First-principles data

transition-state theory on optB88-vdW//r2SCAN+rVV10 predicts that trimethoxy(propyl)silane adsorbed on OH- and NH-terminated β-Si$_3$N$_4$(0001) (6.0 OH/nm², 6.0 NH/nm²) (1.50 nm² cell, gas at 10 Pa) (remark: not checked against measurements; the slab has a lower form) has a log10 θ$_{mol}$,eq (fractional, non-reactive) at 250 °C of -4.4.
transition-state theory on optB88-vdW//r2SCAN+rVV10 gives the reaction Hf(NMe2)4 → Hf(NMe2)3* + NMe2* (Hf(NMe2)4 = tetrakis(dimethylamido)hafnium) at a full inhibitor layer of butyltrihydroxysilane (bound by Si(nBu)(OH)3 → SiC4H11O3* + ½ H2; 5.1 per nm²) on bare (0001) face of ruthenium (1.57 nm² cell, gas at 10 Pa) (remark: not checked against measurements; a surface atom is drawn up, over an unknown barrier; from a constrained structure, not a true saddle; includes a rearrangement of the surface; its electronic state is in doubt; the inhibitors move aside, over an unknown barrier; with estimated vibrations) a log10 of the rate constant from the adsorbed state in s⁻¹ at 250 °C of -53.6.
transition-state theory on HSE06-D3(BJ)//r2SCAN+rVV10 gives the reaction [C6H5FN]* + HfCl4 → Cl* + [C6H5FN]HfCl3 at a full inhibitor layer of FC6H4NH2 (bound by FC6H4NH2 + OH* → C6H5NF* + H2O; 3.3 per nm²), less one molecule per cell, on OH-terminated amorphous HfO$_2$ (6.7 OH nm⁻²) (1.19 nm² cell, gas at 10 Pa) (remark: not checked against measurements; from a constrained structure, not a true saddle; one patch of a glass that a learned potential made; with estimated vibrations) a log10 of the rate constant from the adsorbed state in s⁻¹ at 250 °C of -3.6.
r2SCAN+rVV10 gives the reaction N-H* + Hf(MeCp)2Me(OMe) → N-Hf(MeCp)2Me* + MeOH (Hf(MeCp)2Me(OMe) = methoxo(methyl)bis(methylcyclopentadienyl)hafnium) on α-cristobalite SiO2(101) with 4.9 NH2 per nm² (1.63 nm² cell) (remark: the slab has a lower form; the surface is metastable, as it has a lower form) an atoms-in-molecules (AIM) charge of the reacting N atom at the transition state of -1.75 e, an atoms-in-molecules (AIM) charge of the reacting H atom at the transition state of 0.60 e, an atoms-in-molecules (AIM) charge of the reacting Hf atom at the transition state of 2.25 e and an atoms-in-molecules (AIM) charge of the reacting O atom at the transition state of -1.23 e.
transition-state theory on r2SCAN+rVV10 gives the reaction Hf(NMe2)4 → C8H23HfN4* + H* (by C-H scission; Hf(NMe2)4 = tetrakis(dimethylamido)hafnium) at a full inhibitor layer of CF3C2H4SH (bound by CF3C2H4SH → C3H4SF3* + ½ H2; 6.1 per nm²) on bare (110) face of tungsten (1.48 nm² cell, gas at 10 Pa) (remark: not checked against measurements; from a constrained structure, not a true saddle; the final products' energy is unknown; with estimated vibrations) a lg(r$_{net}$ / s⁻¹) per site, competing pathways excluded, T = 150 °C of -91.4, a lg(r$_{net}$ / s⁻¹) per site, competing pathways excluded, T = 250 °C of -75.3 and a lg(r$_{net}$ / s⁻¹) per site, competing pathways excluded, T = 350 °C of -64.2.
r2SCAN+rVV10 predicts that the reaction [C6H5N]H* + ZnEt2 → [C6H5N]ZnEt* + C2H6 (ZnEt2 = diethylzinc) at a full inhibitor layer of aniline (bound by aniline → C6H6N* + ½ H2; 4.5 per nm²), less one molecule per cell, on pristine TiN(100) (1.78 nm² cell) has an atoms-in-molecules (AIM) charge of the reacting N atom at the transition state of -1.33 e, an atoms-in-molecules (AIM) charge of the reacting H atom at the transition state of 0.37 e, an atoms-in-molecules (AIM) charge of the reacting Zn atom at the transition state of 0.96 e and an atoms-in-molecules (AIM) charge of the reacting C atom at the transition state of -0.34 e.
rev-vdW-DF2//r2SCAN+rVV10 predicts that dicarbonyl(cyclopentadienyl)cobalt adsorbed on a full inhibitor layer of butanethiol (bound by BuSH → C4H9S* + ½ H2; 6.1 per nm²), less one molecule per cell, on bare (111) face of copper (1.48 nm² cell) (remark: not checked against measurements) has a non-dissociative adsorption energy (negative if bound) of -0.41 eV.
transition-state theory on ωB97M-V//r2SCAN+rVV10 gives tetrakis(dimethylamido)hafnium adsorbed on a full inhibitor layer of aniline (bound by aniline + OH* → C6H6N* + H2O; 3.3 per nm²), less one molecule per cell, on hydroxylated hexagonal La2O3(0001), with 10.0 OH per nm² (1.20 nm² cell, gas at 10 Pa) (remark: not checked against measurements; the slab has a lower form; the surface has many forms, and lower ones may exist; with estimated vibrations) a log10 θ$_{mol}$,eq (fractional, non-reactive) at 250 °C of -6.0.
transition-state theory on HSE06-D3(BJ)//r2SCAN+rVV10 predicts that H2 adsorbed on a-Ta$_2$O$_5$ (4.7 OH/nm²) bearing O-MoOF$_3$* from O-H* + MoOF$_4$ → O-MoOF$_3$* + HF (1.27 nm² cell, gas at 10 Pa) (remark: not checked against measurements; one patch of a glass that a learned potential made; the precursor's own reaction is doubtful; the slab has a lower form) has a log10 θ$_{mol}$,eq (fractional, non-reactive) at 250 °C of -7.0.
transition-state theory on HSE06-D3(BJ)//r2SCAN+rVV10 gives the reaction Si-H* + HfCp(NMe2)3 → Si-Hf(NMe2)3* + CpH (HfCp(NMe2)3 = (cyclopentadienyl)tris(dimethylamido)hafnium) on hydrogen-terminated silicon (110) surface with one H atom on each topmost Si (1.25 nm² cell, gas at 10 Pa) (remark: r2SCAN+rVV10 missed its lab check on sticking probabilities; with estimated vibrations) a lg(r$_{net}$ / s⁻¹) per site, competing pathways excluded, T = 150 °C of -22.2, a lg(r$_{net}$ / s⁻¹) per site, competing pathways excluded, T = 250 °C of -18.5, a lg(r$_{net}$ / s⁻¹) per site, competing pathways excluded, T = 350 °C of -16.0 and a lg(r$_{net}$ / s⁻¹) per site, competing pathways excluded, T = 450 °C of -14.1.
r2SCAN+rVV10 predicts that the reaction RuO3(OH)* + H2 → RuHO2(OH)2* on disordered RuO2 layer on Ru(0001), with 3.8 OH per nm² (a model of ruthenium's native oxide), carrying the product of O-H* + RuO4 → O-RuO3(OH)* (1.57 nm² cell) (remark: not checked against measurements; one patch of a glass that a learned potential made; the reference surface relaxed to a lower form; the surface rearranged as it relaxed) has an activation barrier relative to the adsorbed state of 1.15 eV and an apparent barrier (transition state vs. separated reactants) of 1.01 eV.